formula & system & theory & remark & ¹⁷O quadrupolar coupling constant C_Q [MHz] & asymmetry parameter of the nuclear quadrupole interaction \\
\hline
low-density a-InGaZnO$_4$ (ρ = 5.53 g/cm³) & O atom (bonded to 1 In and 2 Ga; 3.79 Å from the defect) at interstitial H (charge -1; as a hydroxyl; nearest metals Ga at 2.4 Å, Zn at 2.5 Å, In at 3.1 Å, Ga at 3.4 Å and Zn at 3.6 Å) & r2SCAN & such values missed their lab check; a learned potential made the glass; metals trap two of the electrons, and in HSE06 such forms are almost never as stable as charge +1; includes a lasting rearrangement of the glass & 5.25 & 0.76 \\